Simulation summary

monoclinic ZrO2 (space group P21/c), Ca on Zr's site next to Ta on Zr's site, charge -1, atom: O with 1 Ta at 1.86 Å, 1 Zr at 2.16 Å and 1 Ca at 2.26 Å, 1.9 Å from the defect / r2SCAN ΔSCF (remark: such values missed their lab check) / O 1s core-level shift relative to the same site in the perfect crystal 0.09 eV / O 1s BE shift referenced to the mean over O sites in the pristine host -0.14 eV / initial-state term of ΔEB(O 1s) (defective minus perfect crystal, same site) 0.10 eV / screening contribution to the O 1s binding-energy shift with respect to the corresponding site in the pristine crystal -0.01 eV
Si(100)-(2×1) passivated with one Cl per dimer atom (two per dimer), etch step Cl(g) → Cl (on its neighbour Si), with the surface's C-Si (the named bond) parted (the first reaction of Cl• near the C-Si dimer bond of (*Si)2(*SiCl)CCl; C in place of the reacting Si atom), cell area 1.18 nm² / r2SCAN+rVV10 (remark: not checked against measurements; its electronic state is in doubt; without the halogen atom's spin-orbit coupling) / energy change from the separated reactants to the product -2.41 eV
gaseous MnCl(CO)4, name: tetracarbonylchloromanganese / binary-encounter-Bethe (BEB) theory on G0W0 levels//ωB97X-D3(BJ) (remark: not checked against measurements) / maximum total electron-impact ionization cross section 18.8 Å² / electron energy at which the ionization cross section peaks 92 eV
zinc-blende GaAs, Mo-on-Ga substitution, lowest-energy structure taken separately for each charge / DFT (r2SCAN) / ΔV_rel (q = -1, EF = EV) 2.4 Å3 / relaxation volume in charge state -1 with the Fermi level at the conduction band minimum -15.3 Å3 / rate of change of the formation energy with equibiaxial tensile strain in (001), charge -1, Fermi level at the top of the valence band -12 meV/% / slope of defect formation energy vs. tensile strain, uniaxial stress along [110], charge -1, Fermi level at the valence band edge -6 meV/%